Simulation summary

Q: What does HSE06 hybrid DFT give for Lu on Hf's site next to Nb on Hf's site in monoclinic HfO2 [P21/c] (in its lowest form at each charge) (remark: not checked against measurements)?
A: The hydrostatic strain-induced shift in formation energy for charge state q = 0 at ΔV/V = -1.5% is 21 meV, the hydrostatic strain-induced shift in formation energy for charge state q = 0 at ΔV/V = +1.5% is -28 meV, the change in defect formation energy at -2% biaxial strain in the (001) plane for charge state 0 is 15 meV, the change in defect formation energy at +2% biaxial strain in the (001) plane for charge state 0 is -46 meV, the change in defect formation energy at -1% strain under uniaxial stress along [100], charge state 0 is 4 meV and the change in defect formation energy at +1% strain under uniaxial stress along [100], charge state 0 is -7 meV.